{"compound": "cubic yttria", "space_group": "No. 206", "system": "Sb_Y, Y site with O coordination number 6 and average bond distance 2.28 Å, supercell moment 0 μB for charge +2, 1 μB for charge +1", "method": "r2SCAN", "remark": "one charge is never the lowest (negative U); the host also self-traps holes; such barriers missed their lab check, and real ones can be far lower", "hole capture barrier Eb (classical, CCD, initial charge state q = +1) [eV]": 0.30, "Marcus barrier for valence-band hole capture by the +1 charge state [eV]": 0.42}